Computed values

orthorhombic Mg<sub>2</sub>NbNi<sub>2</sub>As<sub>3</sub> in Imm2
functional: r2SCAN
E<sub>f</sub>: -0.52 eV atom⁻¹

Pb(OH)2 in Pnnm
functional: r2SCAN+rVV10
E<sub>f</sub>: -1.05 eV atom⁻¹
experimental value: Pb(OH)2 (phase not stated): formation enthalpy = -515.9 kJ/mol, or -1.069 eV/atom (298 K, precipitated)

monoclinic Zr<sub>5</sub>Sn<sub>2</sub>Te<sub>2</sub>S<sub>10</sub> in Pm, spin-unpolarized
functional: r2SCAN+rVV10
E<sub>f</sub>: -1.41 eV atom⁻¹

tetragonal LaPdSb<sub>2</sub> in P4/nmm
functional: r2SCAN
E<sub>f</sub>: -0.98 eV atom⁻¹

orthorhombic La<sub>2</sub>Al<sub>2</sub>Si in Cmcm
functional: r2SCAN
E<sub>f</sub>: -0.65 eV atom⁻¹

cubic PmH<sub>3</sub> in Fm-3m
functional: r2SCAN
E<sub>f</sub>: -0.63 eV atom⁻¹

rhombohedral AuSiAs in R3m
functional: r2SCAN+rVV10
E<sub>f</sub>: -0.06 eV atom⁻¹

tetragonal RbAuI<sub>2</sub> in P4/mbm
functional: HSE06
E<sub>f</sub>: -0.92 eV atom⁻¹

BaBe2(BO3)2 in C2/c
functional: r2SCAN
E<sub>f</sub>: -2.88 eV atom⁻¹

rhombohedral NiZrF<sub>6</sub> in R-3
functional: r2SCAN+U
E<sub>f</sub>: -3.39 eV atom⁻¹

CsNbBr6 in F-43m
functional: r2SCAN
E<sub>f</sub>: -1.32 eV atom⁻¹

hexagonal LuCoSi in P6<sub>3</sub>/mmc
functional: r2SCAN
E<sub>f</sub>: -0.56 eV atom⁻¹

rhombohedral BaBe(BF<sub>4</sub>)F<sub>3</sub> in R3m
functional: r2SCAN
E<sub>f</sub>: -3.54 eV atom⁻¹

hexagonal CsScCl<sub>3</sub> in P6<sub>3</sub>/mmc
functional: r2SCAN
E<sub>f</sub>: -2.30 eV atom⁻¹

cubic MoF<sub>3</sub> in Pm-3m
functional: r2SCAN+U
E<sub>f</sub>: -2.77 eV atom⁻¹

KTi4C3O2 in R-3m
functional: r2SCAN
E<sub>f</sub>: -1.67 eV atom⁻¹